Calculated properties

crystal  space group  theory  remark  E_form [eV per atom]
Ti2VZn  P4/mmm  HSE06  doubtful: it includes the strain energy of another functional's geometry  -0.06
Sr2MnO2Cl2  I4/mmm  HSE06  doubtful: it includes the strain energy of another functional's geometry  -2.48